{"compound": "Al2Co3Si", "space_group": "No. 123", "system": "(110) slab, 5.9 Å thick", "method": "PBEsol+DMFT", "calculated energy gap [eV]": 0.00}
{"compound": "BiAgF4", "space_group": "No. 109", "system": "(100) slab, 11.5 Å thick", "method": "HSE06", "calculated energy gap [eV]": 3.82}
{"compound": "SrAuP", "space_group": "P213", "system": "(110) surface, 9.3 Å film", "method": "HSEsol", "calculated energy gap [eV]": 1.01}
{"compound": "ZnRh2Ge", "space_group": "No. 123", "system": "(110) slab, 8.5 Å thick", "method": "HSEsol", "calculated energy gap [eV]": 0.00}
{"compound": "Sc2YN", "space_group": "No. 166", "system": "(11-20) slab, 8.1 Å thick", "method": "HSE06", "calculated energy gap [eV]": 0.00}
{"compound": "Pb2O3 (dilead trioxide)", "space_group": "No. 14", "system": "(001) slab, 14.4 Å thick", "method": "HSE06", "calculated energy gap [eV]": 2.04}
{"compound": "WSTe", "space_group": "Imm2", "method": "HSE06+D3(BJ)", "calculated energy gap [eV]": 1.18}
{"compound": "AlFe2LaO6", "space_group": "No. 44", "method": "HSE06", "calculated energy gap [eV]": 2.31}
{"compound": "GaGeTe3", "space_group": "No. 162", "method": "HISS", "calculated energy gap [eV]": 0.70}
{"compound": "FrAsSe3", "space_group": "No. 4", "method": "sX-LDA", "calculated energy gap [eV]": 1.85}
{"compound": "CuAuPt2", "space_group": "No. 194", "method": "HSEsol", "calculated energy gap [eV]": 0.00}
{"compound": "LaCoZn", "space_group": "P-62m", "method": "PBEsol", "calculated energy gap [eV]": 0.00}
{"compound": "Ga2Zn2SrBa2", "space_group": "No. 166", "system": "(11-20) slab, 11.2 Å thick", "method": "HSE06", "calculated energy gap [eV]": 0.00}
{"compound": "Sn6AuNi3", "space_group": "No. 12", "method": "HSE06", "calculated energy gap [eV]": 0.00}
{"compound": "Na2SrCoO4", "space_group": "I-4", "method": "HSE06", "calculated energy gap [eV]": 2.39}
{"compound": "In3Ga", "space_group": "Pm-3m", "method": "LAK", "calculated energy gap [eV]": 0.00}
{"compound": "Ga4Cu4Ca3", "space_group": "No. 217", "system": "(100) slab, 11.2 Å thick", "method": "PBEsol", "calculated energy gap [eV]": 0.00}
{"compound": "CuMgAs", "space_group": "No. 186", "system": "(10-10) slab, 17.7 Å thick", "method": "HSEsol", "calculated energy gap [eV]": 0.00}
{"compound": "PtNi3V2Si6", "space_group": "No. 42", "method": "PBEsol+DMFT", "calculated energy gap [eV]": 0.00}
{"compound": "CuNaRbAs", "space_group": "No. 11", "method": "HSE06", "calculated energy gap [eV]": 1.33}
{"compound": "In4Au4Te3Se5", "space_group": "No. 1", "method": "LAK", "calculated energy gap [eV]": 1.81}
{"compound": "KAuTe2", "space_group": "P4/mbm", "method": "r²SCAN", "calculated energy gap [eV]": 0.87}
{"compound": "Au5Ti3", "space_group": "No. 123", "system": "(110) slab, 4.8 Å thick", "method": "HISS", "calculated energy gap [eV]": 0.00}
{"compound": "Ga3AlTeSeS2", "space_group": "No. 8", "method": "HSE06+D3(BJ)", "calculated energy gap [eV]": 1.79}
{"compound": "Nb6FeAs2", "space_group": "P-62m", "system": "(10-10) surface, 6.1 Å film", "method": "HSE06", "calculated energy gap [eV]": 0.00}
{"compound": "Ag2Au7", "space_group": "No. 162", "method": "OFR2", "calculated energy gap [eV]": 0.00}
{"compound": "TlNaO2", "space_group": "No. 141", "method": "HSE06", "calculated energy gap [eV]": 1.74}
{"compound": "Sc4Au2CuGa", "space_group": "R-3m", "system": "(11-20) surface, 9.4 Å film", "method": "HSE12s", "calculated energy gap [eV]": 0.00}
{"compound": "NiRhBa2", "space_group": "No. 160", "system": "(11-20) slab, 6.4 Å thick", "method": "PBEsol+DMFT", "calculated energy gap [eV]": 0.00}
{"compound": "Al4CoRu3", "system": "(100) thin film, film thickness ~8 Å, {110}-oriented with respect to the parent cubic axes, Cu in place of the outermost Al", "method": "HSE06", "calculated energy gap [eV]": 0.00}
{"compound": "InRh2La2", "space_group": "No. 127", "method": "PBEsol+DMFT", "calculated energy gap [eV]": 0.00}
{"compound": "Cr2AgScO8", "space_group": "No. 119", "method": "B3PW91", "calculated energy gap [eV]": 2.35}